Computed values

Fe₄TiSi₃ [P4/mmm]
functional: DFT (LDA)
density of states within about 0.2 eV of the Fermi level: 0.271 states/eV per atom